DFT results

formula; space group; case; functional; remark; result
Ru3ZnN; Pm-3m; -; PBE; -; mean density of states in a window of roughly ±0.2 eV centred on E_F 0.951 states/eV per atom
BaCuGaH6; F-43m; -; PBE; -; mean density of states in a window of roughly ±0.2 eV centred on E_F 0.125 states/eV per atom
SrCaPb2O6; P4/mmm; same cell size and shape as SrCaZr2O6; r²SCAN; -; mean density of states in a window of roughly ±0.2 eV centred on E_F 0.022 states/eV per atom
IrMoO5; Amm2; -2.4% biaxial strain parallel to (001); PBE; -; "mean density of states in a window of roughly ±0.2 eV centred on E_F 0.262 states/eV per atom; strain-induced change in total energy 27.98 meV per atom; direction-averaged in-plane stress σ_ip (positive for tension) -14.67 GPa"
In3Ga; Cmmm; -4.5% biaxial strain parallel to (100); SCAN; -; "mean density of states in a window of roughly ±0.2 eV centred on E_F 0.431 states/eV per atom; Fermi velocity averaged over the Fermi surface 11.56 10⁵ m/s"
Pb2Hf2P3Cl3; P-6m2; -; WC; doubtful; mean density of states in a window of roughly ±0.2 eV centred on E_F 0.543 states/eV per atom
ZrC; Fm-3m; same cell size and shape as TiC; PBE+SOC; -; mean density of states in a window of roughly ±0.2 eV centred on E_F 0.125 states/eV per atom
FePtAs; P-62m; on the lattice of FePtP; PBE; -; "mean density of states in a window of roughly ±0.2 eV centred on E_F 0.809 states/eV per atom; spin polarization near E_F -39.35 %; largest local magnetic moment (spin contribution) 2.448 Bohr magnetons"
TeMoO6; Pmm2; -; PBEsol; doubtful; mean density of states in a window of roughly ±0.2 eV centred on E_F 0.126 states/eV per atom
SrZrPt2Bi2; R3m; (0001)-plane biaxial strain: +2.25%, cell clamped out of plane; PBEsol; -; "mean density of states in a window of roughly ±0.2 eV centred on E_F 0.140 states/eV per atom; strain-induced change in total energy 15.12 meV per atom; direction-averaged in-plane stress σ_ip (positive for tension) 4.158 GPa"
TaMoGeSi3; Amm2; (001)-plane biaxial strain: +1.5%, cell clamped out of plane; PBEsol; -; "mean density of states in a window of roughly ±0.2 eV centred on E_F 0.271 states/eV per atom; strain-induced change in total energy 8.879 meV per atom; direction-averaged in-plane stress σ_ip (positive for tension) 6.504 GPa"
In2BSb3; Imm2; uniaxial [001] strain of +2.4%, laterally clamped; r2SCAN+D4; -; mean density of states in a window of roughly ±0.2 eV centred on E_F 0.046 states/eV per atom
AgHgIn6; P-6m2; -0.5% biaxial strain in the (0001) plane; PBE; -; "mean density of states in a window of roughly ±0.2 eV centred on E_F 0.414 states/eV per atom; strain-induced change in total energy 0.275 meV per atom; direction-averaged in-plane stress σ_ip (positive for tension) -0.272 GPa"
Hf2TaC3; I4/mmm; -; LDA; -; mean density of states in a window of roughly ±0.2 eV centred on E_F 0.219 states/eV per atom
VFe3N; Pm-3m; -; PBEsol; doubtful; "mean density of states in a window of roughly ±0.2 eV centred on E_F 1.077 states/eV per atom; spin polarization near E_F -4.11 %; largest local magnetic moment (spin contribution) 1.340 Bohr magnetons"
RuFeNiAl; F-43m; -; PBE; -; "mean density of states in a window of roughly ±0.2 eV centred on E_F 0.785 states/eV per atom; Fermi velocity averaged over the Fermi surface 2.453 10⁵ m/s; spin polarization near E_F -63.69 %; largest local magnetic moment (spin contribution) 2.985 Bohr magnetons"